Calculated properties

At the r2SCAN and r2SCAN+rVV10 level, Ga2Te2Se in Cc shows a static relative permittivity of 11.6.

According to r2SCAN, K₂MgSe₂O₆ in No. 166 (at 300 K) has a phonon frequency at which cumulative κ_lat reaches 50% of the total of 76 cm-1 and a phonon frequency at which cumulative κ_lat reaches 90% of the total of 299 cm-1.

According to r2SCAN, HgMgSi₂P₄ in No. 82 has an average volume per atom of 21.0 A^3/atom.

At the r2SCAN level, K₂NbF₇ (potassium heptafluoroniobate) in No. 14 shows a mean phonon frequency ⟨ω⟩ for K atoms of 129 cm-1, a mean phonon frequency ⟨ω⟩ for Nb atoms of 284 cm-1 and a mean phonon frequency ⟨ω⟩ for F atoms of 303 cm-1.